compound  symmetry  case  functional  result
CaPt3O6  Cmmm  temperature: 300, grain: 1000  r²SCAN  maximum directional lattice thermal conductivity at room temperature from the Boltzmann transport equation with r2SCAN 50.32 W/m·K; average lattice thermal conductivity κL at room temperature without isotope scattering (Boltzmann transport equation, r2SCAN) 43.18 W/m·K; proportion of heat-carrying phonon scattering due to four-phonon interactions in an r2SCAN BTE calculation at room temperature 4.8 %; phonon mean free path at which the normalized cumulative κL reaches 0.5 (BTE with r2SCAN, T = 300 K) 164.7 nm; r2SCAN phonon thermal conductivity in the a direction at room temperature from Boltzmann transport theory 42.13 W/m·K; r2SCAN lattice thermal conductivity κL in the b direction at room temperature from the phonon Boltzmann equation 35.34 W/m·K
Mg14CdZnO16  P4/mmm  -  r²SCAN  maximum directional lattice thermal conductivity at room temperature from the Boltzmann transport equation with r2SCAN 16.05 W/m·K
ZnAl2SiN4  Pmc21  -  r²SCAN  maximum directional lattice thermal conductivity at room temperature from the Boltzmann transport equation with r2SCAN 58.39 W/m·K
LiAgCdSnSe4  I-4  temperature: 300  r²SCAN  maximum directional lattice thermal conductivity at room temperature from the Boltzmann transport equation with r2SCAN 1.52 W/m·K; average lattice thermal conductivity κL at room temperature without isotope scattering (Boltzmann transport equation, r2SCAN) 1.52 W/m·K; r2SCAN four-phonon scattering fraction for heat-carrying modes at room temperature 29 %; phonon mean free path at which the normalized cumulative κL reaches 0.5 (BTE with r2SCAN, T = 300 K) 67.8 nm; r2SCAN phonon thermal conductivity in the a direction at room temperature from Boltzmann transport theory 1.52 W/m·K; r2SCAN lattice thermal conductivity κL in the b direction at room temperature from the phonon Boltzmann equation 1.52 W/m·K
Rb2PdSnTe4  I4/mcm  temperature: 300  r²SCAN+rVV10  maximum directional lattice thermal conductivity at room temperature from the Boltzmann transport equation with r2SCAN 1.43 W/m·K; average lattice thermal conductivity κL at room temperature without isotope scattering (Boltzmann transport equation, r2SCAN) 0.87 W/m·K; proportion of heat-carrying phonon scattering due to four-phonon interactions in an r2SCAN BTE calculation at room temperature 8.5 %; phonon mean free path at which the normalized cumulative κL reaches 0.5 (BTE with r2SCAN, T = 300 K) 14.2 nm; r2SCAN phonon thermal conductivity in the a direction at room temperature from Boltzmann transport theory 0.58 W/m·K; r2SCAN lattice thermal conductivity κL in the b direction at room temperature from the phonon Boltzmann equation 0.58 W/m·K
MgCd2ZnSb4  P21  temperature: 300  r²SCAN  maximum directional lattice thermal conductivity at room temperature from the Boltzmann transport equation with r2SCAN 1.30 W/m·K; average lattice thermal conductivity κL at room temperature without isotope scattering (Boltzmann transport equation, r2SCAN) 1.18 W/m·K; proportion of heat-carrying phonon scattering due to four-phonon interactions in an r2SCAN BTE calculation at room temperature 11.2 %; phonon mean free path at which the normalized cumulative κL reaches 0.5 (BTE with r2SCAN, T = 300 K) 85.8 nm; r2SCAN phonon thermal conductivity in the a direction at room temperature from Boltzmann transport theory 1.04 W/m·K; r2SCAN lattice thermal conductivity κL in the b direction at room temperature from the phonon Boltzmann equation 1.19 W/m·K
Cu3Au3Nb2Se8  R3m  temperature: 300  r²SCAN  maximum directional lattice thermal conductivity at room temperature from the Boltzmann transport equation with r2SCAN 0.67 W/m·K; average lattice thermal conductivity κL at room temperature without isotope scattering (Boltzmann transport equation, r2SCAN) 0.58 W/m·K; proportion of heat-carrying phonon scattering due to four-phonon interactions in an r2SCAN BTE calculation at room temperature 32.0 %; phonon mean free path at which the normalized cumulative κL reaches 0.5 (BTE with r2SCAN, T = 300 K) 17.8 nm; r2SCAN phonon thermal conductivity in the a direction at room temperature from Boltzmann transport theory 0.53 W/m·K; r2SCAN lattice thermal conductivity κL in the b direction at room temperature from the phonon Boltzmann equation 0.53 W/m·K
Ba4In2Te2Se5  P4/mbm  -  r²SCAN+rVV10  maximum directional lattice thermal conductivity at room temperature from the Boltzmann transport equation with r2SCAN 1.02 W/m·K